reaction Ru(MeCp)2(g) + 17/2 CH3OH(g) → Ru(s) + 17/2 CO(g) + 12 CH4(g)
functional: CCSD(T) with measured sublimation enthalpies
reaction enthalpy at 298 K: -2.96 eV

reaction Mo(CH2CHCH2)Cp(CO)2(g) → Mo(s) + CH2CCH2(g) + 5/2 C2H2(g) + 2 CO(g) + 1/2 H2(g)
functional: ωB97M-V with measured sublimation enthalpies
remark: this method missed its lab check
reaction enthalpy at 298 K: 6.79 eV